First-principles data

We ran TASK on oxygen interstitial close to the amorphous ZrO2/amorphous Al2O3 interface (2.6 Å into the amorphous Al2O3 from interface 2, bonded to 2 Al + 1 O at charge +2, bonded to 3 Al at charge -2) (remark: one site in one model; one charge is only metastable; the glass itself may hold the carrier; the same calculation in HSE06 missed its lab check) and found that its transition level above valence band of amorphous ZrO2 (+1/0) is 0.23 eV.